First-principles data

Formula; Case; Functional; Summed IAO partial charge of the outer waters [e]
[As(HPO4)(OH)2]− in water; "trigonal pyramidal, singlet, ligand bound by 1 phosphoryl O, protonated at phosphoryl O; ligand, in any protonation state: phosphate"; ωB97M-V/SMD//B3LYP-D4 with 12 explicit outer waters; -0.21
[Ni(C6H5O7)(OH)(H2O)2]²⁻(aq); "octahedral, triplet, ligand bound by 1 alcohol OH and 2 carboxyl O, protonated at coordinated alcohol O; ligand, in any protonation state: citrate"; ωB97M-V/SMD//B3LYP-D4 with 12 explicit outer waters; -0.64
[Zn(HO2)3(H2O)2]− in water; "trigonal bipyramidal, singlet, ligand bound by 3 O, protonated at O ×3; ligand, in any protonation state: peroxide"; ωB97M-V/SMD//B3LYP-D4 with 12 explicit outer waters; -0.27
[MoO2(C2O4)(H2O)2] in water; "octahedral, singlet, ligand bound by 2 carboxyl O; ligand, in any protonation state: oxalate"; ωB97M-V/SMD//B3LYP-D4 with 12 explicit outer waters; 0.32
[Ta(O2)(OH)3(H2O)2] in water; "pentagonal bipyramidal, singlet, ligand bound by 2 O; ligand, in any protonation state: peroxide"; ωB97M-V/SMD//B3LYP-D4 with 12 explicit outer waters; 0.10
[Zn(HO2)2(H2O)3] in water; "trigonal bipyramidal, singlet, ligand bound by 2 O, protonated at O ×2; ligand, in any protonation state: peroxide"; ωB97M-V/SMD//B3LYP-D4 with 12 explicit outer waters; -0.02
aqueous [SnF2(OH)4]²⁻; octahedral, singlet; ωB97M-V/SMD//B3LYP-D4 with 12 explicit outer waters; -0.63
aqueous [Fe(NH3)3(H2O)3]³⁺; octahedral, sextet; ωB97M-V/SMD//B3LYP-D4 with 12 explicit outer waters; 0.62
aqueous [Cu(H2PO2)(H2O)5]⁺; "octahedral, doublet, ligand bound by 1 O; ligand, in any protonation state: hypophosphite"; ωB97M-V/SMD//B3LYP-D4 with 12 explicit outer waters; 0.30
[Cu(NH2OH)(H2O)3]⁺ in aqueous solution; "roughly seesaw, singlet, ligand bound by 1 amine N, protonated at O on N; ligand, in any protonation state: hydroxylamine"; ωB97M-V/SMD//B3LYP-D4 with 12 explicit outer waters; 0.29
[MoO3(C2H4NO2)(H2O)]− in water; "octahedral, singlet, ligand bound by 1 amine N and 1 carboxyl O; ligand, in any protonation state: glycinate"; ωB97M-V/SMD//B3LYP-D4 with 12 explicit outer waters; -0.26
[CuF(H2O)3] in water; tetrahedral, S = 0; ωB97M-V/SMD//B3LYP-D4 with 12 explicit outer waters; 0.06
[WO(HO2)(O2)2(H2O)]− in water; "pentagonal bipyramidal, singlet, ligand bound by 5 O, protonated at O; ligand, in any protonation state: peroxide"; ωB97M-V/SMD//B3LYP-D4 with 12 explicit outer waters; -0.14
[BF(OH)3]− in water; tetrahedral, S = 0; ωB97M-V/SMD//B3LYP-D4 with 12 explicit outer waters; -0.27
aqueous [Sn(C2H6O7P2)(OH)2(H2O)2]; "octahedral, singlet, ligand bound by 2 phosphoryl O, protonated at alcohol O and phosphoryl O ×2; ligand, in any protonation state: 1-hydroxyethane-1,1-diphosphonate"; ωB97M-V/SMD//B3LYP-D4 with 12 explicit outer waters; 0.20
[Pb(CH2N5)(H2O)4]⁺ in aqueous solution; "roughly square pyramidal, singlet, ligand bound by 1 ring N; ligand, in any protonation state: 5-aminotetrazolate"; ωB97M-V/SMD//B3LYP-D4 with 12 explicit outer waters; 0.12
[Cr(OH)2(H2O)3] in water; square pyramidal, quintet; ωB97M-V/SMD//B3LYP-D4 with 12 explicit outer waters; -0.14
[MoOCl2(OH)(H2O)2] in water; octahedral, S = 1/2; ωB97M-V/SMD//B3LYP-D4 with 12 explicit outer waters; 0.24
[Cu(C5H5N)(H2O)4]²⁺ in aqueous solution; "square pyramidal, doublet, ligand bound by 1 ring N; ligand, in any protonation state: pyridine"; ωB97M-V/SMD//B3LYP-D4 with 12 explicit outer waters; 0.55
[AlBr(H2O)5]²⁺ in aqueous solution; singlet state, octahedral geometry; ωB97M-V/SMD//B3LYP-D4 with 12 explicit outer waters; 0.85
[Co(CH5N)(H2O)5]²⁺ in aqueous solution; "octahedral, quartet, ligand bound by 1 amine N; ligand, in any protonation state: methylamine"; ωB97M-V/SMD//B3LYP-D4 with 12 explicit outer waters; 0.47
aqueous [Cu(C10H12N2O8)(H2O)]³⁻; "tetrahedral, singlet, ligand bound by 2 amine N and 1 carboxyl O; ligand, in any protonation state: ethylenediaminetetraacetate"; ωB97M-V/SMD//B3LYP-D4 with 12 explicit outer waters; -0.93
[La(OH)4(H2O)2]− in water; singlet state, octahedral geometry; ωB97M-V/SMD//B3LYP-D4 with 12 explicit outer waters; -0.57
aqueous [MoO(O2)3]²⁻; "roughly pentagonal bipyramidal, singlet, ligand bound by 6 O; ligand, in any protonation state: peroxide"; ωB97M-V/SMD//B3LYP-D4 with 12 explicit outer waters; -0.47
aqueous [Hf(H3SiO4)(OH)4(H2O)]⁻; "octahedral, singlet, ligand bound by 1 O, protonated at O ×3; ligand, in any protonation state: silicate"; ωB97M-V/SMD//B3LYP-D4 with 12 explicit outer waters; -0.26
[Hf(C5H7O2)(OH)(H2O)4]²⁺ in aqueous solution; "pentagonal bipyramidal, singlet, ligand bound by 2 carbonyl O; ligand, in any protonation state: acetylacetonate"; ωB97M-V/SMD//B3LYP-D4 with 12 explicit outer waters; 0.66
aqueous [Zn(C3H2O4)(OH)(H2O)4]⁻; "octahedral, singlet, ligand bound by 1 carboxyl O; ligand, in any protonation state: malonate"; ωB97M-V/SMD//B3LYP-D4 with 12 explicit outer waters; -0.30
[Ru(CH2N5)(H2O)5]⁺ in aqueous solution; "octahedral, singlet, ligand bound by 1 ring N; ligand, in any protonation state: 5-aminotetrazolate"; ωB97M-V/SMD//B3LYP-D4 with 12 explicit outer waters; 0.18
[RuO2F2(OH)]− in water; trigonal bipyramidal, triplet; ωB97M-V/SMD//B3LYP-D4 with 12 explicit outer waters; -0.11
[Ga(C3H2O4)(H2O)4]⁺ in aqueous solution; "octahedral, singlet, ligand bound by 2 carboxyl O; ligand, in any protonation state: malonate"; ωB97M-V/SMD//B3LYP-D4 with 12 explicit outer waters; 0.47
[Ti(C2H4NO2)(OH)3(H2O)] in water; "octahedral, singlet, ligand bound by 1 O on N and 1 carbonyl O, protonated at amide N; ligand, in any protonation state: acetohydroxamate"; ωB97M-V/SMD//B3LYP-D4 with 12 explicit outer waters; 0.07
[Co(C3H2O4)(H2O)4] in water; "octahedral, quartet, ligand bound by 2 carboxyl O; ligand, in any protonation state: malonate"; ωB97M-V/SMD//B3LYP-D4 with 12 explicit outer waters; 0.05